DFT results

Compound; Space group; Theory; Remark; ΔE_mix vs. R-3m YAuO2 and R-3m YAuS2 [meV atom⁻¹]
Au2 O3 S1 Y2; Pm; OFR2; doubtful: it includes the strain energy of another functional's geometry; 81.07